First-principles data

With r2SCAN+rVV10, we obtain for HgHfSe2 [P-3m1] a density of 8.07 g/cm³, an energy above competing phases of 60 meV/atom and a cohesive energy of 4.31 eV/atom.